Formula & Space group & Functional & Result \\
\hline
NaLi$_2$PdCl$_6$ & P1, no. 1 & DFT (r2SCAN) & nearest neighbours (Pd–Cl) 2.33 Å; nearest neighbours (Li–Cl) 2.42 Å; nearest neighbours (Na–Cl) 2.66 Å \\
La$_3$Pt$_2$Zn$_2$Ge$_4$ & Immm, no. 71 & DFT (r2SCAN) & nearest neighbours (Pt–Ge) 2.48 Å; nearest neighbours (Zn–Ge) 2.58 Å; nearest neighbours (La–Ge) 3.24 Å; nearest neighbours (La–Pt) 3.24 Å \\
Na$_2$CuHgBr$_6$ & P1, no. 1 & r2SCAN+rVV10 & nearest neighbours (Cu–Br) 2.43 Å; nearest neighbours (Hg–Br) 2.52 Å; nearest neighbours (Na–Br) 2.85 Å \\
Cs$_2$GaP$_3$O$_{10}$ & P2$_1$/c, no. 14 & DFT (r2SCAN) & nearest neighbours (P–O) 1.48 Å; nearest neighbours (Ga–O) 1.93 Å; nearest neighbours (Cs–O) 3.00 Å \\
MnFe$_3$Sn$_2$(PO$_4$)$_6$ & R3, no. 146 & r2SCAN+U & nearest neighbours (P–O) 1.49 Å; nearest neighbours (Fe–O) 1.89 Å; nearest neighbours (Mn–O) 2.04 Å; nearest neighbours (Sn–O) 2.07 Å \\
Ba$_3$AgRu$_2$O$_9$ & P$\bar{3}$m1, no. 164 & DFT (r2SCAN) & nearest neighbours (Ru–O) 1.87 Å; nearest neighbours (Ag–O) 2.27 Å; nearest neighbours (Ba–O) 2.84 Å \\
Ca$_2$Au$_5$Ga$_4$ & Fmmm, no. 69 & DFT (r2SCAN) & nearest neighbours (Au–Ga) 2.54 Å; nearest neighbours (Ca–Ga) 3.31 Å \\
BaAu4 & C2/m & DFT (r2SCAN) & nearest neighbours (Au–Au) 2.70 Å; nearest neighbours (Ba–Au) 3.48 Å \\
Ni6In2N & Fm-3m & DFT (r2SCAN) & nearest neighbours (Ni–N) 1.89 Å; nearest neighbours (Ni–In) 2.66 Å \\
SrCuAl$_2$Si & I4mm, no. 107 & DFT (r2SCAN) & nearest neighbours (Cu–Si) 2.45 Å; nearest neighbours (Cu–Al) 2.50 Å; nearest neighbours (Sr–Si) 3.15 Å \\
HfZr$_2$Al & P4/mmm, no. 123 & DFT (r2SCAN) & nearest neighbours (Hf–Zr) 3.08 Å; nearest neighbours (Zr–Al) 3.08 Å \\
YZrW$_4$ & F$\bar{4}$3m, no. 216 & DFT (r2SCAN) & nearest neighbours (W–W) 2.73 Å; nearest neighbours (Y–W) 3.20 Å; nearest neighbours (Zr–W) 3.20 Å \\